Within r2SCAN meta-GGA, Al4 Fe3 Mn1 [P4/mmm] is found to have a bulk elastic modulus of 131 GPa.
LuVO₄ (lutetium vanadate) [C2/m] was studied in HSE06 hybrid DFT, where its E_form equals -3.0 eV per atom.
the (010) As1 Ga1 Se3 surface [Cmc2₁] was studied in r2SCAN+rVV10, where its electron affinity χ from a semilocal functional equals 4.83 eV and its E_vac − E_VBM (semilocal DFT) equals 5.45 eV.
Ge1 S4 Sc5 [I4/m] was studied in r2SCAN meta-GGA, where its bulk elastic modulus equals 98 GPa.
ordered ZnTe₀.₇₅Se₀.₂₅ [Pmm2] was studied in r2SCAN+rVV10, where its magnetic moment equals 0.0 μB/atom.
the (21-1) O1 Ti5 surface [C2/c] was studied in r2SCAN meta-GGA, where its γ_surf equals 2.3 J m-2.
Within r2SCAN meta-GGA, the (001) surface of SrCaGe [Pnma] is found to have a r2SCAN molecular adsorption energy of H₂ of -0.07 eV.
Within r2SCAN+U+rVV10, orthorhombic CaVO3 [Pnma] is found to have a largest atomic magnetic moment of 0.75 Bohr magnetons, a Js of 0.00 T and a min(E_non-FM) − EFM of -35 meV per magnetic atom.
the (221) L12 ScPd₃ surface was studied in r2SCAN meta-GGA, where its γ_surf equals 1.8 J m-2.
Within r2SCAN meta-GGA, L12 CrPt₃ (remark: the magnetic order is undecided) is found to have a magnetic moment of 0.0 μB/atom. In the lab, it shows a saturation moment per atom of 0.545 μB (Cu3Au type, 0 K, ordered state).
Au1 Br6 Cs2 Pd1 [I4/mmm] was studied in r2SCAN+rVV10 (remark: with most of the surface rearranged), where its area fraction of {001} facets in the Wulff shape equals 5.2 %.
Bi1 La2 N1 [P4/nmm] was studied in r2SCAN meta-GGA, where its E_form equals -1.5 eV per atom.